DFT results

LaIrPH in P4/nmm was studied in r2SCAN, where its density of states at the Fermi level with spin-orbit coupling equals 0.18 per eV per atom and its cohesion energy calculated with SO coupling equals 5.03 eV/atom.
Within r2SCAN, tetragonal Cu-Au-Zn compound Cu9Au2Zn in P4/mmm, no. 123 is found to have a density of states at the Fermi level with spin-orbit coupling of 0.29 per eV per atom.